Relaxed structures from a DFT study of interstitial C near the interface of SiO2 on the polar faces of 4H-SiC (model 3)

They can include metastable forms and reference structures, such as a clean host or a free molecule. Learned potentials proposed many of the starting structures, and made any amorphous part.

A periodic cell (C92H8O62Si119, charge -4), relaxed in r2SCAN:
281
Lattice="11.0972 0 0 -0.4268 11.089 0 -0.2774 0.1456 26.3739" pbc="T T T"
C 7.978 0.795 0.639
C 4.119 4.496 0.643
C 5.015 1.53 0.736
C 1.992 2.128 0.734
C 10.13 3.004 0.701
C 7.142 3.788 0.679
C 1.185 5.211 0.743
C 0.441 8.186 0.73
C 5.462 9.635 0.7
C 0.007 0.037 0.77
C 9.322 5.986 0.78
C 6.306 6.718 0.77
C 3.299 7.5 0.765
C 8.494 8.983 0.832
C 2.395 10.426 0.829
Si 9.752 1.244 1.233
Si 6.719 2.039 1.313
Si 3.71 2.746 1.261
Si 0.752 3.462 1.286
Si 8.867 4.253 1.304
Si 5.843 4.993 1.312
Si 2.885 5.776 1.319
Si -0.056 6.484 1.332
Si 8.028 7.207 1.339
Si 4.988 7.937 1.342
Si 4.104 10.877 1.284
Si 2.083 8.728 1.431
Si 10.257 9.42 1.369
Si 7.135 10.182 1.357
Si 1.649 0.492 1.579
C 9.724 1.276 3.176
C 6.734 2.034 3.203
C 3.73 2.763 3.188
C 0.761 3.49 3.201
C 8.87 4.242 3.202
C 5.867 4.985 3.205
C 2.891 5.72 3.225
C -0.075 6.468 3.232
C 8.028 7.215 3.228
C 5.036 7.945 3.244
C 7.166 10.168 3.237
C 4.187 10.896 3.225
C 2.055 8.681 3.324
C 10.193 9.41 3.267
C 1.614 0.544 3.398
Si 6.305 0.305 3.849
Si 8.449 2.511 3.824
Si 5.441 3.26 3.827
Si 2.464 3.996 3.838
Si 10.587 4.738 3.834
Si 7.588 5.477 3.833
Si 8.89 10.647 3.845
Si 3.343 1.041 3.885
Si 0.32 1.785 3.877
Si 4.594 6.221 3.852
Si 1.628 6.956 3.883
Si 9.743 7.693 3.867
Si 6.737 8.435 3.857
Si 3.761 9.178 3.886
Si 0.78 9.894 3.948
C 6.317 0.303 5.745
C 8.449 2.516 5.727
C 5.453 3.259 5.727
C 2.469 3.995 5.744
C 10.587 4.74 5.739
C 7.592 5.475 5.732
C 4.601 6.214 5.748
C 8.885 10.649 5.747
C 3.339 1.046 5.777
C 0.329 1.79 5.771
C 1.623 6.948 5.778
C 9.736 7.691 5.763
C 6.744 8.429 5.75
C 3.761 9.175 5.78
C 0.772 9.906 5.821
Si 1.621 0.556 6.4
Si 9.727 1.287 6.374
Si 6.738 2.028 6.355
Si 3.752 2.773 6.377
Si 0.765 3.511 6.385
Si 8.879 4.244 6.354
Si 5.881 4.983 6.361
Si 2.9 5.717 6.387
Si -0.082 6.463 6.391
Si 8.026 7.199 6.374
Si 5.034 7.936 6.383
Si 2.054 8.672 6.412
Si 10.16 9.416 6.401
Si 7.172 10.155 6.363
Si 4.187 10.898 6.388
C 6.737 2.028 8.236
C 8.886 4.248 8.235
C 5.883 4.985 8.241
C 7.17 10.148 8.239
C 1.621 0.558 8.291
C 9.733 1.286 8.251
C 3.749 2.777 8.257
C 0.77 3.512 8.275
C 2.902 5.72 8.276
C -0.079 6.471 8.279
C 8.031 7.202 8.254
C 5.03 7.93 8.266
C 2.05 8.674 8.299
C 10.166 9.421 8.282
C 4.179 10.894 8.265
Si -0.093 0.059 8.925
Si 8.026 0.785 8.857
Si 5.019 1.538 8.877
Si 2.054 2.285 8.924
Si 10.154 3.01 8.895
Si 7.176 3.763 8.86
Si 4.18 4.491 8.912
Si 1.195 5.237 8.919
Si 9.312 5.972 8.9
Si 6.326 6.706 8.89
Si 3.324 7.439 8.928
Si 0.342 8.195 8.943
Si 8.463 8.93 8.902
Si 5.464 9.658 8.883
Si 2.472 10.403 8.916
C 8.021 0.778 10.715
C 5.007 1.532 10.749
C 7.18 3.763 10.72
C -0.095 0.07 10.825
C 2.06 2.29 10.822
C 10.151 3.007 10.774
C 4.181 4.492 10.802
C 1.19 5.241 10.809
C 9.325 5.974 10.775
C 6.333 6.706 10.758
C 3.315 7.433 10.829
C 8.478 8.934 10.771
C 5.462 9.65 10.759
C 2.468 10.404 10.805
C 0.348 8.208 10.857
Si 6.739 2.025 11.277
Si 1.619 0.561 11.435
Si 9.683 1.296 11.431
Si 0.749 3.516 11.42
Si 8.871 4.256 11.413
Si 5.919 4.981 11.405
Si 8.047 7.194 11.431
Si 5.048 7.913 11.393
Si 7.183 10.146 11.367
Si 4.189 10.886 11.385
Si 3.778 2.78 11.479
Si 2.892 5.694 11.473
Si -0.089 6.473 11.464
Si 2.063 8.692 11.488
Si 10.156 9.441 11.504
C 6.725 1.981 13.061
C 8.892 4.245 13.24
C 5.896 4.961 13.222
C 8.069 7.219 13.241
C 7.159 10.131 13.228
C 1.624 0.581 13.317
C 9.635 1.288 13.333
C 0.728 3.515 13.294
C 5.05 7.883 13.258
C 4.2 10.87 13.262
C 3.8 2.765 13.43
C 2.876 5.668 13.407
C -0.063 6.482 13.366
C 2.097 8.708 13.424
C 10.183 9.466 13.468
Si 6.34 0.328 13.744
Si 0.246 1.792 13.826
Si 4.656 6.131 13.849
Si 6.79 8.361 13.786
Si 3.378 1.02 13.894
Si 8.254 2.623 13.92
Si 5.692 3.251 13.95
Si 10.517 4.755 13.898
Si 2.412 3.902 14.022
Si 1.646 6.967 13.99
Si 9.691 7.684 13.965
Si 3.878 9.146 13.958
Si 0.82 9.985 14.048
Si 8.799 10.664 13.968
Si 7.559 5.288 14.256
C 7.096 3.378 15.204
O 6.41 0.431 15.375
O 0.117 1.854 15.448
O 6.742 8.331 15.421
O 3.446 0.841 15.522
O 4.708 6.003 15.477
H 9.666 7.628 15.452
O 10.398 4.817 15.552
O 1.747 7.102 15.632
O 4.233 9.121 15.605
O 8.484 10.692 15.614
O 2.096 3.615 15.677
O 1.047 10.222 15.706
H 7.144 3.537 16.269
Si 7.125 11.091 16.423
Si 1.05 2.627 16.506
Si 5.599 8.759 16.464
Si 2.436 0.149 16.568
Si 10.603 4.858 17.135
Si 4.729 6.087 17.059
Si 1.882 6.762 17.189
O 1.731 1.415 17.325
O 6.345 9.944 17.299
O 7.922 1.193 17.443
O 0.064 3.389 17.546
O 5.311 7.539 17.495
O 0.683 5.822 17.615
O 3.22 5.977 17.593
O 5.495 4.843 17.724
O 2.794 10.536 17.785
O 9.407 5.464 18.057
O 1.768 8.014 18.193
Si 7.608 1.705 18.914
O 7.039 3.215 18.963
Si 5.724 4.133 19.143
O 10.57 7.667 19.427
Si 2.653 10.534 19.393
Si 9.724 6.265 19.454
O 6.522 0.735 19.649
O 4.478 3.208 19.615
Si 1 8.223 19.607
O 8.996 1.7 19.751
O 1.244 9.825 19.842
O 3.929 9.655 19.899
O 3.083 0.956 19.99
O 8.274 6.642 20.039
O 5.981 5.294 20.236
O 10.536 5.202 20.386
O 6.069 7.96 20.461
Si 3.823 2.2 20.715
Si 6.835 6.564 20.75
O 1.657 7.465 20.863
Si 4.912 8.971 20.997
Si 6.273 0.684 21.262
Si 9.031 1.778 21.363
O 4.971 1.546 21.65
O 2.848 3.033 21.679
O 5.677 10.226 21.715
O 9.515 3.233 21.839
O 7.523 1.478 21.906
Si 10.43 4.563 21.865
O 9.958 0.618 21.954
O 4.012 8.069 21.961
O 2.964 5.648 22.095
Si 2.623 7.248 22.161
O 7.091 6.289 22.33
O 0.754 4.259 22.536
Si 2.373 4.247 22.641
O 9.665 5.657 22.764
O 8.759 9.668 23.336
Si 8.236 5.967 23.421
O 1.946 7.741 23.508
Si 9.384 11.181 23.486
O 0.082 0.569 24.154
O 2.846 4.035 24.185
O 8.677 0.881 24.322
O 8.46 7.273 24.317
O 7.897 4.756 24.421
Si 7.942 8.784 24.427
O 6.319 8.71 24.472
O 6.739 2.45 24.701
O 5.352 4.642 24.655
O 5.678 11.13 24.703
O 3.708 9.141 24.77
O 3.49 6.463 24.859
H 0.097 7.701 25
O 0.45 9.667 25.012
Si 2.61 7.895 25.137
Si 7.327 1.02 25.174
Si 6.713 3.966 25.203
Si 3.831 4.934 25.158
Si 5.167 9.657 25.213
Si 0.82 0.148 25.581
C 0.677 8.402 25.611
O 1.536 1.745 25.743
O 8.453 9.435 25.8
H 4.708 1.659 26.013
H 9.876 3.17 25.975
H 0.894 5.37 26.016
H 6.009 6.881 26.048
H 9.066 6.148 26.064

A periodic cell (C92H8O62Si119, charge -3, net moment 1 μB), relaxed in r2SCAN:
281
Lattice="11.0972 0 0 -0.4268 11.089 0 -0.2774 0.1456 26.3739" pbc="T T T"
C 7.978 0.791 0.641
C 4.12 4.492 0.645
C 5.016 1.526 0.739
C 1.993 2.124 0.737
C 10.13 3 0.704
C 7.143 3.785 0.681
C 1.185 5.208 0.745
C 0.441 8.184 0.734
C 5.463 9.631 0.704
C 0.007 0.034 0.773
C 9.322 5.982 0.784
C 6.306 6.715 0.774
C 3.3 7.496 0.771
C 8.495 8.98 0.835
C 2.399 10.422 0.838
Si 9.752 1.24 1.232
Si 6.72 2.036 1.312
Si 3.71 2.742 1.26
Si 0.753 3.459 1.285
Si 8.867 4.249 1.304
Si 5.843 4.989 1.311
Si 2.886 5.771 1.319
Si -0.055 6.481 1.331
Si 8.029 7.204 1.339
Si 4.988 7.934 1.343
Si 4.107 10.873 1.286
Si 2.085 8.724 1.433
Si 10.258 9.417 1.369
Si 7.135 10.178 1.357
Si 1.65 0.487 1.579
C 9.724 1.273 3.18
C 6.734 2.03 3.206
C 3.731 2.759 3.192
C 0.762 3.487 3.204
C 8.87 4.238 3.206
C 5.868 4.981 3.208
C 2.891 5.716 3.229
C -0.074 6.464 3.235
C 8.028 7.212 3.232
C 5.036 7.942 3.249
C 7.167 10.164 3.241
C 4.188 10.893 3.231
C 2.055 8.678 3.33
C 10.193 9.407 3.271
C 1.614 0.54 3.402
Si 6.307 0.301 3.85
Si 8.45 2.507 3.823
Si 5.441 3.256 3.825
Si 2.464 3.992 3.836
Si 10.588 4.735 3.832
Si 7.588 5.473 3.832
Si 8.89 10.644 3.844
Si 3.343 1.037 3.883
Si 0.32 1.781 3.876
Si 4.594 6.218 3.85
Si 1.628 6.952 3.881
Si 9.743 7.69 3.866
Si 6.737 8.432 3.857
Si 3.762 9.175 3.886
Si 0.78 9.89 3.948
C 8.45 2.512 5.731
C 5.454 3.255 5.731
C 2.469 3.992 5.747
C 10.588 4.737 5.742
C 7.592 5.472 5.735
C 6.318 0.298 5.751
C 3.339 1.042 5.781
C 0.328 1.787 5.774
C 4.602 6.212 5.751
C 1.623 6.946 5.782
C 9.736 7.689 5.768
C 6.744 8.427 5.755
C 3.76 9.172 5.785
C 0.77 9.903 5.828
C 8.884 10.645 5.753
Si 8.88 4.241 6.35
Si 1.62 0.553 6.398
Si 9.727 1.283 6.372
Si 6.739 2.024 6.352
Si 3.752 2.769 6.372
Si 0.765 3.508 6.38
Si 5.881 4.98 6.356
Si 2.899 5.714 6.381
Si -0.082 6.46 6.386
Si 8.026 7.197 6.369
Si 5.034 7.934 6.38
Si 2.054 8.669 6.41
Si 10.158 9.413 6.402
Si 7.174 10.151 6.365
Si 4.187 10.895 6.386
C 6.738 2.022 8.239
C 8.887 4.245 8.237
C 5.882 4.982 8.244
C 1.619 0.555 8.296
C 9.732 1.28 8.255
C 3.749 2.772 8.258
C 0.771 3.51 8.276
C 2.9 5.718 8.276
C -0.078 6.469 8.281
C 8.03 7.198 8.257
C 5.029 7.929 8.27
C 2.05 8.672 8.303
C 10.161 9.417 8.294
C 7.172 10.142 8.252
C 4.179 10.892 8.27
Si 7.175 3.755 8.849
Si -0.093 0.056 8.924
Si 8.025 0.782 8.859
Si 5.019 1.536 8.875
Si 2.054 2.282 8.919
Si 10.156 3.004 8.884
Si 4.176 4.487 8.9
Si 1.195 5.234 8.913
Si 9.312 5.971 8.89
Si 6.325 6.706 8.88
Si 3.323 7.436 8.923
Si 0.342 8.193 8.941
Si 8.46 8.92 8.91
Si 5.462 9.656 8.883
Si 2.472 10.401 8.914
C 8.019 0.772 10.727
C 7.179 3.756 10.714
C -0.097 0.065 10.833
C 5.008 1.532 10.755
C 2.059 2.288 10.826
C 10.155 2.998 10.768
C 4.174 4.488 10.795
C 1.19 5.238 10.81
C 9.327 5.975 10.772
C 6.333 6.708 10.756
C 3.314 7.43 10.831
C 8.474 8.917 10.804
C 5.46 9.648 10.766
C 2.469 10.404 10.808
C 0.349 8.206 10.862
Si 6.738 2.021 11.283
Si 1.62 0.558 11.435
Si 9.682 1.291 11.428
Si 0.751 3.514 11.416
Si 8.882 4.25 11.368
Si 5.906 4.982 11.361
Si 8.042 7.176 11.434
Si 5.043 7.915 11.39
Si 7.176 10.141 11.376
Si 4.188 10.887 11.386
Si 3.777 2.777 11.473
Si 2.89 5.694 11.469
Si -0.082 6.472 11.458
Si 2.064 8.693 11.485
Si 10.161 9.438 11.506
C 6.729 1.99 13.079
C 8.908 4.253 13.196
C 5.885 4.978 13.181
C 7.158 10.122 13.246
C 1.623 0.584 13.319
C 9.633 1.292 13.34
C 0.727 3.516 13.295
C 8.054 7.164 13.294
C 5.047 7.886 13.259
C 4.203 10.877 13.268
C 3.802 2.773 13.436
C 2.878 5.67 13.413
C -0.058 6.483 13.368
C 2.097 8.715 13.421
C 10.178 9.463 13.473
Si 6.339 0.333 13.758
Si 0.251 1.792 13.833
Si 6.774 8.358 13.812
Si 3.377 1.024 13.901
Si 8.278 2.636 13.902
Si 5.675 3.275 13.931
Si 10.526 4.757 13.895
Si 4.649 6.14 13.85
Si 2.409 3.906 14.029
Si 1.653 6.978 13.99
Si 9.709 7.684 13.984
Si 3.875 9.155 13.958
Si 8.797 10.664 13.982
Si 7.556 5.283 14.067
Si 0.823 9.987 14.056
C 7.138 3.559 15.158
O 6.435 0.5 15.382
O 6.732 8.289 15.445
O 3.446 0.847 15.527
O 0.114 1.857 15.451
O 10.317 4.826 15.541
O 4.784 5.994 15.472
H 9.69 7.634 15.47
O 1.757 7.129 15.625
O 4.239 9.135 15.599
O 8.479 10.689 15.624
O 2.083 3.624 15.677
O 1.047 10.229 15.708
H 7.163 3.625 16.237
Si 7.127 11.108 16.439
Si 1.043 2.631 16.513
Si 5.585 8.758 16.478
Si 2.436 0.154 16.579
Si 10.575 4.865 17.126
Si 4.723 6.08 17.062
Si 1.877 6.763 17.18
O 1.729 1.424 17.328
O 6.335 9.954 17.287
O 7.929 1.212 17.447
O 0.044 3.4 17.53
O 3.204 5.94 17.542
O 5.272 7.545 17.505
O 0.662 5.833 17.565
O 5.503 4.853 17.732
O 2.793 10.535 17.787
O 9.389 5.477 18.05
O 1.787 7.995 18.204
Si 7.616 1.717 18.927
O 7.043 3.225 18.96
Si 5.726 4.137 19.157
O 10.577 7.66 19.416
Si 2.655 10.534 19.401
Si 9.716 6.268 19.46
O 6.53 0.739 19.647
O 4.478 3.209 19.61
Si 1.005 8.216 19.614
O 9.006 1.712 19.754
O 1.246 9.819 19.836
O 3.934 9.659 19.898
O 3.08 0.959 19.985
O 8.268 6.65 20.039
O 5.979 5.298 20.245
O 10.526 5.193 20.375
O 6.065 7.963 20.46
Si 3.822 2.202 20.715
Si 6.832 6.57 20.761
O 1.657 7.458 20.869
Si 4.913 8.976 21.003
Si 6.278 0.688 21.264
Si 9.038 1.779 21.369
O 4.972 1.548 21.644
O 2.846 3.037 21.675
O 5.682 10.231 21.715
O 9.528 3.23 21.849
O 7.524 1.49 21.901
Si 10.432 4.567 21.865
O 9.953 0.608 21.952
O 4.009 8.078 21.965
O 2.978 5.649 22.096
Si 2.627 7.247 22.168
O 7.091 6.297 22.337
O 0.76 4.277 22.532
Si 2.379 4.252 22.642
O 9.662 5.663 22.753
O 8.762 9.658 23.338
Si 8.239 5.966 23.425
O 1.945 7.738 23.513
Si 9.381 11.173 23.486
O 0.075 0.569 24.154
O 2.85 4.032 24.184
O 8.67 0.873 24.318
O 8.46 7.267 24.329
O 7.903 4.748 24.418
Si 7.944 8.778 24.432
O 6.32 8.707 24.476
O 6.736 2.446 24.704
O 5.356 4.645 24.659
O 5.673 11.128 24.706
O 3.708 9.137 24.775
O 3.488 6.461 24.864
H 0.098 7.703 25.002
O 0.454 9.668 25.016
Si 2.61 7.893 25.14
Si 7.324 1.016 25.174
Si 6.715 3.964 25.202
Si 3.833 4.932 25.159
Si 5.167 9.654 25.215
Si 0.813 0.149 25.579
C 0.678 8.403 25.614
O 1.536 1.74 25.746
O 8.455 9.432 25.805
H 4.708 1.653 26.016
H 9.876 3.166 25.978
H 0.895 5.366 26.018
H 9.065 6.144 26.068
H 6.008 6.879 26.051

A periodic cell (C92H8O62Si119), relaxed in r2SCAN:
281
Lattice="11.0972 0 0 -0.4268 11.089 0 -0.2774 0.1456 26.3739" pbc="T T T"
C 4.098 4.511 0.598
C 3.24 7.513 0.555
C 5.458 9.669 0.649
C 2.26 10.484 0.647
C 8.003 0.8 0.68
C 4.992 1.55 0.675
C 10.104 3.016 0.724
C 7.11 3.768 0.669
C 1.124 5.234 0.731
C 0.002 0.062 0.815
C 1.953 2.193 0.779
C 9.26 5.972 0.79
C 6.282 6.723 0.751
C 0.265 8.179 0.768
C 8.465 8.993 0.836
Si 2.836 5.762 1.247
Si 4.072 10.907 1.179
Si 9.74 1.271 1.286
Si 6.703 2.033 1.302
Si 3.696 2.773 1.25
Si 0.702 3.505 1.32
Si 8.821 4.246 1.318
Si 5.826 4.993 1.295
Si 7.996 7.212 1.347
Si 4.979 7.961 1.281
Si 1.966 8.73 1.262
Si -0.141 6.463 1.359
Si 10.182 9.456 1.434
Si 7.125 10.2 1.367
Si 1.592 0.562 1.665
C 4.122 10.903 3.14
C 9.702 1.287 3.208
C 6.699 2.033 3.191
C 3.705 2.779 3.171
C 0.726 3.508 3.219
C 8.831 4.244 3.212
C 5.837 4.992 3.186
C 2.86 5.747 3.16
C -0.125 6.47 3.241
C 7.988 7.224 3.23
C 4.98 7.956 3.179
C 2.005 8.695 3.191
C 7.132 10.173 3.236
C 10.144 9.43 3.3
C 1.594 0.555 3.439
Si 6.259 0.306 3.821
Si 8.412 2.517 3.836
Si 5.416 3.269 3.818
Si 2.436 4.017 3.82
Si 7.553 5.484 3.834
Si 4.56 6.23 3.817
Si 1.588 6.97 3.836
Si 6.694 8.442 3.841
Si 3.706 9.188 3.822
Si 3.327 1.061 3.883
Si 0.285 1.807 3.91
Si 10.544 4.745 3.853
Si 9.698 7.702 3.882
Si 0.743 9.892 3.941
Si 8.848 10.663 3.876
C 6.276 0.302 5.725
C 8.417 2.52 5.734
C 5.427 3.267 5.717
C 2.445 4.012 5.727
C 10.556 4.748 5.748
C 7.561 5.483 5.731
C 4.57 6.226 5.718
C 1.595 6.967 5.741
C 6.702 8.436 5.736
C 3.717 9.185 5.732
C 3.316 1.055 5.77
C 0.303 1.798 5.788
C 9.7 7.7 5.77
C 0.744 9.906 5.815
C 8.848 10.656 5.766
Si 6.704 2.028 6.345
Si 5.849 4.994 6.346
Si 1.596 0.56 6.402
Si 9.695 1.293 6.385
Si 3.727 2.784 6.366
Si 0.742 3.524 6.384
Si 8.848 4.251 6.355
Si 2.87 5.734 6.364
Si -0.109 6.474 6.381
Si 7.989 7.208 6.367
Si 4.993 7.947 6.36
Si 2.026 8.679 6.402
Si 10.126 9.421 6.411
Si 7.134 10.157 6.365
Si 4.154 10.9 6.376
C 6.71 2.023 8.23
C 3.723 2.779 8.249
C 8.862 4.255 8.238
C 5.852 4.992 8.233
C 1.596 0.559 8.297
C 9.706 1.286 8.261
C 0.752 3.52 8.274
C 2.872 5.732 8.26
C -0.098 6.481 8.275
C 8.002 7.209 8.251
C 4.998 7.941 8.254
C 2.027 8.681 8.295
C 10.135 9.426 8.303
C 7.144 10.147 8.255
C 4.152 10.896 8.261
Si 7.147 3.758 8.835
Si 10.98 0.063 8.932
Si 7.998 0.787 8.864
Si 4.994 1.541 8.871
Si 2.031 2.289 8.919
Si 10.138 3.01 8.877
Si 4.143 4.496 8.885
Si 1.173 5.246 8.913
Si 9.291 5.986 8.881
Si 6.297 6.719 8.867
Si 3.298 7.445 8.921
Si 0.322 8.202 8.945
Si 8.433 8.922 8.92
Si 5.435 9.663 8.885
Si 2.45 10.407 8.918
C 7.998 0.774 10.738
C 7.158 3.759 10.701
C 6.313 6.72 10.747
C 10.979 0.07 10.844
C 4.99 1.539 10.758
C 2.04 2.293 10.829
C 10.144 2.998 10.758
C 4.142 4.495 10.78
C 1.173 5.246 10.815
C 9.315 5.989 10.768
C 3.296 7.437 10.834
C 8.45 8.911 10.837
C 5.439 9.654 10.773
C 2.453 10.41 10.816
C 0.334 8.215 10.868
Si 6.718 2.026 11.289
Si 8.877 4.252 11.316
Si 5.871 4.99 11.309
Si 1.604 0.563 11.444
Si 9.663 1.297 11.431
Si 0.736 3.52 11.417
Si 8.02 7.164 11.439
Si 5.02 7.923 11.397
Si 7.15 10.144 11.394
Si 4.171 10.896 11.399
Si 3.757 2.785 11.468
Si 2.871 5.706 11.479
Si -0.088 6.484 11.469
Si 2.048 8.701 11.498
Si 10.147 9.442 11.518
C 6.718 2.005 13.1
C 8.911 4.263 13.14
C 5.861 4.992 13.125
C 1.61 0.594 13.328
C 0.712 3.523 13.299
C 5.032 7.888 13.273
C 7.143 10.119 13.271
C 4.198 10.891 13.287
C 9.615 1.306 13.359
C 3.795 2.789 13.449
C 2.872 5.68 13.442
C -0.057 6.494 13.391
C 8.031 7.118 13.367
C 2.086 8.726 13.438
C 10.16 9.466 13.484
Si 6.332 0.344 13.792
Si 0.243 1.8 13.849
Si 3.365 1.033 13.92
Si 8.287 2.662 13.866
Si 5.651 3.308 13.895
Si 10.52 4.767 13.895
Si 7.54 5.274 13.887
Si 4.641 6.144 13.871
Si 6.745 8.36 13.851
Si 2.392 3.918 14.049
Si 1.66 6.998 14.044
Si 9.72 7.69 14.023
Si 3.861 9.167 13.975
Si 8.784 10.665 14.005
Si 0.814 9.998 14.075
C 7.168 3.736 15.115
O 6.481 0.578 15.41
O 3.433 0.863 15.544
O 0.1 1.859 15.463
O 10.234 4.837 15.531
O 4.881 5.937 15.481
H 9.704 7.657 15.506
O 6.715 8.26 15.478
O 4.237 9.149 15.609
O 8.476 10.67 15.641
O 2.055 3.633 15.684
O 1.808 7.175 15.684
O 1.036 10.243 15.723
H 7.177 3.729 16.2
Si 1.024 2.637 16.531
Si 5.561 8.749 16.505
Si 7.138 11.104 16.474
Si 2.424 0.168 16.598
Si 10.547 4.881 17.114
Si 4.765 6.03 17.082
Si 1.92 6.727 17.236
O 6.31 9.957 17.291
O 1.716 1.437 17.35
O 7.989 1.171 17.507
O 0.01 3.416 17.524
O 0.645 5.845 17.524
O 3.231 5.835 17.503
O 5.236 7.528 17.515
O 5.606 4.858 17.797
O 2.784 10.537 17.798
O 9.366 5.504 18.037
O 1.899 7.843 18.407
Si 7.719 1.633 19.012
O 7.162 3.157 19.045
Si 5.847 4.093 19.202
O 10.581 7.653 19.413
Si 2.66 10.536 19.412
Si 9.685 6.285 19.451
O 4.58 3.175 19.62
O 6.63 0.659 19.73
Si 0.982 8.227 19.7
O 1.229 9.839 19.815
O 9.104 1.513 19.858
O 3.898 9.602 19.905
O 3.185 0.947 20.036
O 8.246 6.729 20.01
O 6.087 5.217 20.336
O 10.443 5.181 20.383
O 5.944 7.879 20.493
Si 3.958 2.185 20.75
Si 6.845 6.572 20.781
Si 4.831 8.922 21.035
O 1.421 7.628 21.151
Si 6.373 0.577 21.338
Si 9.17 1.621 21.473
O 5.144 1.57 21.68
O 3.007 3.037 21.741
O 9.454 3.158 21.839
Si 10.389 4.469 21.832
O 5.608 10.146 21.782
O 7.723 1.13 22.047
O 3.884 8.087 22.033
O 2.829 5.679 22.077
O 10.295 0.688 22.179
Si 2.521 7.259 22.277
O 0.743 4.098 22.409
O 7.173 6.413 22.362
Si 2.341 4.229 22.604
O 2.476 10.744 22.605
O 9.684 5.512 22.827
O 8.841 9.65 23.319
Si 8.291 5.997 23.442
C 3.124 0.257 23.531
Si 9.651 11.033 23.601
O 2.056 7.593 23.834
O 2.714 4.172 24.195
O 8.713 7.28 24.312
O 0.011 10.848 24.337
Si 8.097 8.741 24.436
O 7.735 4.942 24.502
O 6.484 8.62 24.508
O 9.134 0.823 24.569
O 5.271 4.072 24.611
O 7.225 2.438 24.652
O 4.104 6.381 24.746
O 3.986 9.102 24.663
O 6.02 11.102 24.652
Si 3.201 7.71 25.031
Si 3.921 4.797 25.105
Si 7.646 0.994 25.202
Si 6.763 3.865 25.191
Si 5.414 9.678 25.177
O 1.452 1.885 25.748
Si 0.996 0.274 25.781
O 8.537 9.434 25.819
H 4.716 1.724 25.949
H 9.853 3.172 25.999
H 0.79 5.377 26.006
H 6.042 6.861 26.03
H -0.077 8.332 26.045
H 9.015 6.134 26.076
